Computed values

At the optB88-vdW//rev-vdW-DF2 level, TiF₄* + AlCl₂* → AlCl₂F* + TiF₃* on Al₃Ti(110) (Al termination) (remark: this method puts whole depositions too far uphill) shows an energy of reaction with all species adsorbed separately of 0.39 eV.
At the rev-vdW-DF2 level, AlH(N(CH<sub>3</sub>)<sub>3</sub>)* → Al(N(CH<sub>3</sub>)<sub>3</sub>)* + H* on Mo(110) (remark: this method puts whole depositions too far uphill) shows an energy of reaction with all species adsorbed separately of -0.20 eV.
According to optB88-vdW//rev-vdW-DF2, Mo(OH)N* + H* → MoN* + H<sub>2</sub>O* on the Mo/N-terminated β-Mo<sub>2</sub>N(001) surface (remark: this method puts whole depositions too far uphill) has an energy of reaction with all species adsorbed separately of 1.56 eV.
At the optB88-vdW//r2SCAN+rVV10 level, the reaction [CH3O3S]* + HfCl4 → Cl* + [CH3O3S]HfCl3* at a full inhibitor layer of methanesulfonic acid (bound by MeSO3H → CH3SO3* + ½ H2; 5.7 per nm²), less one molecule per cell, on clean Ru(0001) surface (supercell area of 1.57 nm²) (remark: not checked against measurements) shows a reaction energy from the separated reactants to the adsorbed products of -2.23 eV.
At the optB88-vdW//rev-vdW-DF2 level, C<sub>2</sub>H<sub>2</sub>* → CHC* + H* on W(110) (remark: not checked against measurements) shows an energy of reaction with all species adsorbed separately of 0.02 eV.
At the optB88-vdW//rev-vdW-DF2 level, CHNH* → HCN* + H* on Cu(111) (remark: not checked against measurements) shows an energy of reaction with all species adsorbed separately of 0.26 eV.
According to optB88-vdW//rev-vdW-DF2, the reaction Rh(acac)(CO)* → Rh(acac)* + CO* on Rh(211) (acac: acetylacetonate) (remark: this method puts whole depositions too far uphill) has an energy of reaction with all species adsorbed separately of -0.17 eV.
At the optB88-vdW//rev-vdW-DF2 level, the step in which adsorbed N(CH<sub>3</sub>)<sub>2</sub> and adsorbed N<sub>2</sub>H<sub>4</sub> react to give adsorbed HN(CH<sub>3</sub>)<sub>2</sub> and adsorbed NH<sub>2</sub>NH on Hf/N-terminated HfN(100) (remark: not checked against measurements; the program warned about an electronic state) shows an energy of reaction with all species adsorbed separately of -0.29 eV.
According to rev-vdW-DF2, the elementary step CH<sub>3</sub>C(C)O* → CH<sub>3</sub>CC* + O* on the Si-terminated (011) surface of MnP-type RhSi (axes b < a < c) (remark: not checked against measurements) has an energy of reaction with all species adsorbed separately of 0.67 eV.
At the RPBE//rev-vdW-DF2 level, the reaction SiH3Cl* → SiH3* + Cl* on Si-terminated C54-TiSi2(111) precovered with 8.8 Si per nm² (1.36 nm² cell) (remark: not checked against measurements) shows an energy of reaction with all species adsorbed separately of -0.47 eV.
According to r2SCAN+rVV10//rev-vdW-DF2, the reaction CH3CN* → CH2CN* + H* on Co/Si-terminated CoSi(100) (remark: not checked against measurements; the slab's lower magnetic state isn't used) has an energy of reaction with all species adsorbed separately of 0.59 eV.
At the RPBE//rev-vdW-DF2 level, the NO(a) → N(a) + O(a) dissociation step on the Al/Sc-terminated Al<sub>3</sub>Sc(111) facet (remark: not checked against measurements) shows an energy of reaction with all species adsorbed separately of -3.31 eV.